We ran LDA + Kubo-Greenwood on PBEsol geometries on Nb randomly substituted for Al in NiAl (Pm-3m) (6.1 per 100 lattice sites, i.e. 12% of the Al sublattice, ferromagnetic initialization, static lattice, directionally averaged) and found that its spin-resolved residual resistivity for spin aligned with the starting magnetization is 150 μΩ cm and its spin-down residual resistivity (spin antiparallel to the initial moments) is 150 μΩ cm.